When a titanium–vacancy defect pair (TiZr–VO) in baddeleyite (O$_{2}$Zr) (charge +2, on the O site with 3 Zr at 2.05 to 2.16 Å, atom: Zr with 6 O at 2.04 to 2.23 Å, 2.3 Å from the defect) is calculated with r2SCAN, the net Bader charge on Zr in the ground state is 2.64 e and the Zr Bader charge variation ΔQ with respect to the perfect lattice is -0.02 e.
We ran r²SCAN on r²SCAN+rVV10 geometries on a Zr atom (bonded to 4 Cl, and to 5 Cu of the surface) of intact adsorbed ZrCl4 on bare Cu(100) slab (0.99 nm⁻² coverage) and found that its net Bader charge of the zirconium atom in the ground state is 2.05 e, its final-state partial charge on Zr from Bader analysis, including the charge of the core hole is 1.67 e and its core-hole-induced increase in the adsorbate's Bader electron count (overestimates CT) is 1.21.